First-principles data

Ra₂Ba₂O(O₂)₃ [P4/nmm, #129], (001) slab by HSE06, as a correction to r2SCAN => ionisation energy (IE) of the most stable crystal face calculated with HSE06 4.33 eV, electron affinity χ calculated with HSE06 1.25 eV
Nb₂In₄Ga [P4/mbm, #127], (211) slab, slab: large by r2SCAN => energy of hydrogen adsorption with the regularized-restored SCAN (r²SCAN) functional -0.42 eV, energy of nitrogen adsorption with the regularized-restored SCAN (r²SCAN) functional -1.24 eV, difference in adsorption energies (H minus N) at the r²SCAN level 0.83 eV